clean TiN(100) surface, reaction [C6H6N]* + Si2Cl6 → Cl* + [C6H6N]Si(SiCl3)Cl2 at a full inhibitor layer of aniline (bound by aniline → C6H6N* + ½ H2; 4.5 per nm²), 1.78 nm² cell by r2SCAN+rVV10 (remark: not checked against measurements; its electronic state is in doubt; other bonds change too) -> reaction energy from the separated reactants to the adsorbed products -0.69 eV
amorphous HfO2 with 6.7×10¹⁴ OH/cm², reaction HfCl4 → HfCl3* + Cl* at a full inhibitor layer of 1,2-ethanedithiol (bound by ethanedithiol + OH* → C2H5S2* + H2O; 3.3 per nm²), 1.19 nm² cell, gas at 10 Pa by transition-state theory on optB88-vdW//r2SCAN+rVV10 (remark: not checked against measurements; one patch of a glass that a learned potential made; the product can fall back, so it assumes a further step that takes 1 s; with estimated vibrations) -> log10 of the net rate per site in s⁻¹ at 150 °C, ignoring competing reactions -7.8, log10 of the net rate per site in s⁻¹ at 250 °C, ignoring competing reactions -8.6, log10 of the net rate per site in s⁻¹ at 350 °C, ignoring competing reactions -9.4
amorphous SiO2 with 4.1×10¹⁴ OH/cm², reaction [C7H5O2]* + MoCl5 → Cl* + [C7H5O2]MoCl4 at a full inhibitor layer of benzoic acid (bound by PhCOOH + OH* → C7H5O2* + H2O; 3.4 per nm²), less one molecule per cell,, 1.45 nm² cell by r2SCAN+rVV10 (remark: one patch of a glass that a learned potential made; the slab has a lower form) -> partial charge of the reacting Si atom at the transition state from Bader analysis 3.28 e, partial charge of the reacting O atom at the transition state from Bader analysis -1.26 e, partial charge of the reacting Mo atom at the transition state from Bader analysis 2.17 e, partial charge of the reacting Cl atom at the transition state from Bader analysis -0.59 e
(2×2)-O/Ru(0001) with 1/4 ML of O at hcp sites, reaction Ru(tmm)(CO)3 → C7H5O3Ru* + H* (by C-H scission, on the surface's metal atoms; Ru(tmm)(CO)3 = tricarbonyl(trimethylenemethane)ruthenium) at a full inhibitor layer of aniline (bound by aniline → C6H6N* + ½ H2; 4.0 per nm²), 1.76 nm² cell, gas at 10 Pa by transition-state theory on optB88-vdW//r2SCAN+rVV10 (remark: not checked against measurements; an unconfirmed saddle; assumes that the H is carried off; includes a rearrangement of the surface; the inhibitors move aside, over an unknown barrier; with estimated vibrations) -> log10 of the net rate per site in s⁻¹ at 150 °C, ignoring competing reactions -18.2, log10 of the net rate per site in s⁻¹ at 250 °C, ignoring competing reactions -15.3, log10 of the net rate per site in s⁻¹ at 350 °C, ignoring competing reactions -13.3